Calculated properties

| Formula | Symmetry | Case | Method | Remark | Result |
|---|---|---|---|---|---|
| Mg2SnS4 | Pnma | thulium on the magnesium site (TmMg), Wyckoff position 4c at (0.23, 0.25, 0.5) | r2SCAN with HSE06 band edges | further charges may be stable | unpaired electrons outside 4f shells (charge +1) 0.00; unpaired electrons outside 4f shells (charge 0) 1 |
| Dy2ZnS4 | Pnma | dysprosium monovacancy (VDy), Wyckoff position 4c at (0.23, 0.25, 0.49) | r2SCAN with HSE06 band edges | - | unpaired electrons outside 4f shells (charge +3) 0.00; unpaired electrons outside 4f shells (charge +1) 0.00; unpaired electrons outside 4f shells (charge -2) 1; unpaired electrons outside 4f shells (charge -3) 0.00 |
| Li3SmSb2 | P-3m1 | samarium-on-lithium antisite defect (SmLi), 1a position with (x, y, z) = (0, 0, 0) | r2SCAN with HSE06 band edges | further charges may be stable | unpaired electrons outside 4f shells (charge +1) 1 |
| CsTmZnSe3 | Cmcm | magnesium on the thulium site (MgTm) | r2SCAN+rVV10 with HSE06 band edges | further charges may be stable | unpaired electrons outside 4f shells (charge 0) 1; unpaired electrons outside 4f shells (charge -1) 0.00 |